{"formula": "monoclinic ZrO2", "sg": "P21/c", "case": "Se on O's site, charge +1, spin 1/2, on the O site with 3 Zr at a mean 2.09 Å, about C1 symmetry, nucleus: Zr with 6 O at 2.03 to 2.25 Å and 1 Se at 2.95 Å, 2.95 Å from the atom with the most spin", "xc": "HSE06", "remark": "this charge is never the stable one; the isotropic part is numerically unsure by about 3 MHz; the isotropic part lacks core polarization", "zirconium-91 principal hyperfine coupling (smallest in magnitude) [MHz]": -2.90, "A(⁹¹Zr) principal value (middle in magnitude) [MHz]": -3.29, "⁹¹Zr hyperfine interaction tensor eigenvalue of greatest magnitude [MHz]": -11.6}